DFT results

The point defect Ru_Al in zincblende AlAs (space group F-43m) (charge +1) was studied in hybrid DFT (HSE06), where its Ru–As interatomic distance (4 closest As neighbours) equals 2.38 Å and its stretching force constant between ruthenium and each of its 4 nearest arsenic atoms equals 8.9 eV/Å².